Computed values

When InGaSeTe in P-6m2 is calculated with LAK, the electron effective mass is 0.12 electron masses.
When Li2InGaSe2Te2 in C2 is calculated with GGA-PBEsol, the electron effective mass is 0.21 electron masses.
We ran HSE on Rb2TiClBr5 in I4mm (remark: doubtful) and found that its electron effective mass is 2.10 electron masses.
We ran MN15-L on SbGaF6 in R-3 and found that its electron effective mass is 0.64 electron masses.
We ran optB88-vdW on C18H16S2 in P21/c (external pressure of 4.5 GPa) and found that its electron effective mass is 2.35 electron masses.
We ran revTPSS on SrGe3Te4 in Pm (remark: doubtful) and found that its electron effective mass is 0.25 electron masses.
We ran GGA-PBEsol on MgGa2GeN4 in Pmm2 and found that its electron effective mass is 0.18 electron masses.
When SnPb2TeO4Br2 in Amm2 ((100)-plane biaxial strain: +2.4%, cell clamped out of plane) is calculated with HSE, the electron effective mass is 0.34 electron masses.
When BeHgZn2Se4 in R3m is calculated with GGA-PBEsol, the electron effective mass is 0.06 electron masses.
We ran TM on LiLa2AuO2S2 in P-4m2 and found that its electron effective mass is 0.36 electron masses.
When C23H11F5Te2S2 in P-1 is calculated with BEEF-vdW, the electron effective mass is 3.28 electron masses.
When BiCuO2 in R-3m is calculated with GGA-PBEsol, the electron effective mass is 0.39 electron masses.
When Cd2ZnSSe2 in Cmc21 (-2.4% [100] uniaxial strain) is calculated with r²SCAN, the electron effective mass is 0.13 electron masses.
When Cs2ScAgCl6 in Fm-3m is calculated with HSE, the electron effective mass is 0.57 electron masses.
We ran GGA-PBEsol on Rb2TaSBr5 in I4mm (in the Cs2TaSBr5 lattice) (remark: doubtful) and found that its electron effective mass is 1.22 electron masses.
We ran LDA on post-aragonite CaCO3 (external pressure of 2 GPa) (remark: doubtful) and found that its electron effective mass is 1.88 electron masses.
When LiCdAlTe3 in Cm is calculated with LDA, the electron effective mass is 0.17 electron masses.
We ran GGA-PBEsol on Ca2BO3F in R-3c and found that its electron effective mass is 0.67 electron masses.
When MgZn3STe3 in Amm2 (-1% [100] uniaxial strain) is calculated with HSE, the electron effective mass is 0.16 electron masses.
We ran rVV10 on LiAgPb2S3 in Cm (in the NaLiPb2S3 lattice) and found that its electron effective mass is 0.37 electron masses.
When MgBi2Te4 in R-3m is calculated with r2SCAN+rVV10 (remark: doubtful), the electron effective mass is 0.16 electron masses.
When Rb2Pb2PAs in P3m1 is calculated with GGA-PBEsol, the electron effective mass is 0.36 electron masses.
When Sn4TiS4Se6 in P3m1 is calculated with LDA (remark: doubtful: the gap is so narrow that the bands may be inverted), the electron effective mass is 0.73 electron masses.
We ran HSE on 4H-SiC ([1-100], [0001] shear strain component = +2.4%) (remark: doubtful) and found that its electron effective mass is 0.34 electron masses. Experiment gives unstrained SiC (4H, P63mc) an electron mass of 0.36 m_e (conductivity).
When C5H4N2O3Se2 in P-1 is calculated with rVV10, the electron effective mass is 2.77 electron masses.
When SnPtS4 in Imma is calculated with GGA-PBEsol, the electron effective mass is 0.44 electron masses.
When LiLuNiSi in F-43m is calculated with HISS, the electron effective mass is 0.44 electron masses.
When Al6Se5S in P3m1 is calculated with r2SCAN+D3(BJ), the electron effective mass is 0.49 electron masses.
When Ba3CaW2O6F8 in P1 is calculated with LDA (remark: doubtful), the electron effective mass is 2.84 electron masses.
We ran r²SCAN on Ga3Al3Sb2PAs3 in Cm (-1.5% [100] uniaxial strain) and found that its electron effective mass is 0.25 electron masses.
We ran r2SCAN+rVV10 on CI2Se4 in Pna21 (external pressure of 4 GPa) and found that its electron effective mass is 0.37 electron masses.
When BiOF in R-3m is calculated with HSE06+D3, the electron effective mass is 0.53 electron masses.